Calculated properties

Formula, Case, Theory, Remark, Result
organosilicate glass (SiCOH) with one methyl group to three Si (modelled as Si30C10O55H30), "reaction Si-O + H2S → Si-SH + H-O of one molecule with one Si-O bond, lowest found in a search over such bonds", r2SCAN+rVV10, this method missed its lab check on reaction energies; the glass is a bond-switching model, "ΔrE relative to the infinitely separated molecule and glass, negative if exoergic -0.02 eV"
the reaction N(CH3)3* → CH3N(CH2)CH3* + H* on Al-terminated D023-ZrAl3(110), -, RPBE//rev-vdW-DF2, not checked against measurements, reaction energy for separately adsorbed reactants and products -0.05 eV
cyclo[CCCH2CH2CCHCH2CH]* + * → cyclo[CCCH2CH2CCCH2CH]* + H* over Ir(100), -, RPBE//rev-vdW-DF2, not checked against measurements, reaction energy for separately adsorbed reactants and products -0.50 eV
reaction Al(CH3CH(CH2)CH3)2(dmap)* → Al(CH3CH(CH2)CH3)(dmap)* + CH3CH(CH2)CH3* on Al-terminated Ni2Al3(10-11), dmap: 1-dimethylamino-2-propoxide, rev-vdW-DF2, this method puts whole depositions too far uphill, reaction energy for separately adsorbed reactants and products -0.77 eV
the reaction CF3C(O)CC(CF3)O* → CF2C(O)CC(CF3)O* + F* on Rh(100), -, rev-vdW-DF2, not checked against measurements, reaction energy for separately adsorbed reactants and products 0.01 eV
dissociation of surface-bound SiHOC(CH3)(CHC(CH3)(O)) into surface-bound acetylacetonate (acac) and SiH on Sc/Si-terminated ScSi(010) (axes c < a < b), acac: acetylacetonate, r2SCAN+rVV10//rev-vdW-DF2, not checked against measurements, reaction energy for separately adsorbed reactants and products -0.74 eV
clean β2(2×4) reconstruction of GaAs(001), "reaction 2 Sb (top layer) → Sb2(g) + a dimer vacancy (desorption of a group V dimer) at the two atoms of one dimer (bare Sb and bare Sb), the dimer is a top one, 2.55 nm² cell", rev-vdW-DF2//r2SCAN+rVV10, not checked against measurements, E_rxn to fully separated products 3.33 eV
amorphous-phase Al3O3N, "reaction Al-N + H2 → Al-H + H-N of one molecule with one Al-N bond, mean over 3 typical bonds", r2SCAN on r2SCAN+rVV10 geometries, the same calculation in r2SCAN+rVV10 missed its lab check on reaction energies; a learned potential made the glass; the search is unsure in glasses with a metal; at some sites the attacked bond doesn't fully break, "ΔrE relative to the infinitely separated molecule and glass, negative if exoergic 2.01 eV"
SiH3CH3* dissociation to SiH2CH3* and H* on the Ni/Si-terminated NiSi(111) surface at a preadsorbed PF3 coverage of 2.6 nm⁻², 1.16 nm² cell, rev-vdW-DF2, "not checked against measurements; the layer rearranges into a higher form than its reference, and a lower one may exist", reaction energy for separately adsorbed reactants and products -1.04 eV
CHCCCH(a) → CHCCC(a) + H(a) on RuAl(110)-Al/Ru, -, optB88-vdW//rev-vdW-DF2, not checked against measurements, reaction energy for separately adsorbed reactants and products 0.19 eV
clean (1-102) face of α-phase Al2O3, "etch step *OH + *OH → *O + H2O(g) (H2O forming from OH and a neighbouring OH; once the site has reacted with 2 HCl), 1.22 nm² cell", rev-vdW-DF2//r2SCAN+rVV10, not checked against measurements; other bonds change too; the initial surface may have a lower form, "reaction energy (to the separated products, at the best site found) 2.68 eV"
reaction AlH2(hfac)* → AlH2* + hfac* on Al/Cu-terminated η2-CuAl(001) (axes b < c < a), hfac: hexafluoroacetylacetonate, rev-vdW-DF2, this method puts whole depositions too far uphill, reaction energy for separately adsorbed reactants and products 0.79 eV
amorphous-phase Sc2O3, "reaction Sc-O + HF → Sc-F + H-O of one molecule with one Sc-O bond, mean over 3 typical bonds", PBE0-D3(BJ) on r2SCAN+rVV10 geometries, the same calculation in r2SCAN+rVV10 missed its lab check on reaction energies; a learned potential made the glass; the search is unsure in glasses with a metal; many such bonds gave no path; at some sites the attacked bond doesn't fully break; at some sites it includes a lasting rearrangement of the glass, "ΔrE relative to the infinitely separated molecule and glass, negative if exoergic -0.23 eV"
CH2CCHC(CH2)O* → CH2C(O)CHCCH* + H* on the Al-terminated NiAl(100) surface, -, r2SCAN+rVV10//rev-vdW-DF2, not checked against measurements, reaction energy for separately adsorbed reactants and products -0.31 eV
Co(0001) clean surface, "reaction NMe2* → MeN=CH2* + H* (ligand's decomposition on a metal; following HNMe2 → NMe2* + H), 0.84 nm² cell", r2SCAN+rVV10, not checked against measurements, reaction energy ΔE 0.02 eV; ΔEr to the product at the lowest-energy site found -0.23 eV
otherwise bare GaN(10-10), "reaction H* + H* → H2(g) (recombinative desorption) at two bonded surface atoms (B-H and N-H), 1.32 nm² cell", ωB97M-V//r2SCAN+rVV10, not checked against measurements, E_rxn to fully separated products 0.79 eV; reaction energy with products still adsorbed 0.68 eV; energy of desorption of the gaseous product 0.11 eV
α-cristobalite SiO2(101) terminated by 4.9 non-geminal single silanol groups per nm², "reaction O-Zr(NMe2)3* + O3 → O-Zr(NMe2)2(NMeCH2-OOOH)* (oxidant's insertion; following O-H* + Zr(NMe2)4 → O-Zr(NMe2)3* + HNMe2; the grafted Zr is bonded to one O and one OH of the surface), 1.63 nm² cell", HSE06-D3(BJ)//r2SCAN+rVV10, not checked against measurements; the starting surface has a lower form, "reaction energy relative to the separated reactants, product at the best site found -2.79 eV"
N2H4* dissociation to 2 NH2* on Mo(321) pre-covered with 6.3 Br atoms/nm², 1.11 nm² cell, rev-vdW-DF2, not checked against measurements, reaction energy for separately adsorbed reactants and products -2.74 eV
elementary step cyclo[CH(SiCl2)CHCHCHCH]* → cyclo[CH(SiCl)CHCHCHCH]* + Cl* on tetragonal MoSi2(110) with mixed Mo/Si termination, -, optB88-vdW//rev-vdW-DF2, not checked against measurements, reaction energy for separately adsorbed reactants and products -0.01 eV
Ti(0001) clean surface, "reaction AlMe3 → AlMe2* + Me* (dissociative adsorption), 1.19 nm² cell", r2SCAN+rVV10, not checked against measurements; other bonds change too; r2SCAN+rVV10's magnetism here may be an artefact, product energy referenced to the separated reactants -3.66 eV
otherwise hydrogen-covered germanium (001)-(2×1) surface, "reaction AsH2* + H* → AsH* + H2(g) (elimination from an adsorbed fragment; the group's H leaves with the other site's H) at the two atoms of one dimer (Ge-AsH2 and Ge-H), 2.56 nm² cell", RPBE//r2SCAN+rVV10, not checked against measurements, "ΔE_rxn (separated products, best site found) 0.66 eV"
phosphorus-doped oxide (PSG) with 1 P per 8 Si (Si32P4O74 cell), "reaction P-O + CH3OH → P-OCH3 + H-O of one molecule with one P-O bond, at one 1.56 Å bond picked as typical, with the attacked P bonded to 4 O, and the leaving O to 1 P and 1 Si at an angle of 144° to the bond", PBE0-D3(BJ) on r2SCAN+rVV10 geometries, the same calculation in r2SCAN+rVV10 missed its lab check on reaction energies; the glass is a bond-switching model, "ΔrE relative to the infinitely separated molecule and glass, negative if exoergic -0.04 eV"
amorphous-phase Y2O3, "reaction Y-O + NH3 → Y-NH2 + H-O of one molecule with one Y-O bond, at one 2.16 Å bond picked as typical, with the attacked Y bonded to 6 O, and the leaving O to 4 Y at angles of 87°, 100° and 105° to the bond", rev-vdW-DF2 on r2SCAN+rVV10 geometries, the same calculation in r2SCAN+rVV10 missed its lab check on reaction energies; a learned potential made the glass; other bonds change too; the search is unsure in glasses with a metal; the attacked bond doesn't fully break; includes a lasting rearrangement of the glass; includes a settling of the glass itself, "ΔrE relative to the infinitely separated molecule and glass, negative if exoergic 0.84 eV"
amorphous-phase La2O3, "reaction La-O + HCl → La-Cl + H-O of one molecule with one La-O bond, at one 2.82 Å bond picked as typical, with the attacked La bonded to 6 O, and the leaving O to 5 La at angles of 81°, 85°, 93° and 175° to the bond", PBE0-D3(BJ) on r2SCAN+rVV10 geometries, the same calculation in r2SCAN+rVV10 missed its lab check on reaction energies; a learned potential made the glass; other bonds change too; the search is unsure in glasses with a metal; the molecule falls apart with no barrier; the attacked bond doesn't fully break, "ΔrE relative to the infinitely separated molecule and glass, negative if exoergic -1.94 eV"